According to HSE06, the complex formed by magnesium replacing hafnium and magnesium replacing hafnium in HfZrO4 (HZO) (Pc, no. 7) (an ordered alloy) (remark: the host may rearrange around Mg_Hf–Mg_Hf(0)) has a metastable transition level above valence band (0/-1) of 1.56 eV and a metastable transition level below conduction band (0/-1) of 4.02 eV.
At the r2SCAN level, the complex formed by aluminum replacing zinc and nitrogen replacing oxygen in InGaZnO4 (IGZO) (P2/m, no. 10) (an ordered alloy) (remark: Al_Zn–N_O(+5) has rearranged away from the named sites; Al_Zn–N_O(+5) may not be converged; the host may rearrange around Al_Zn–N_O(+5)) shows a metastable transition level above valence band (+5/+4) of 0.05 eV.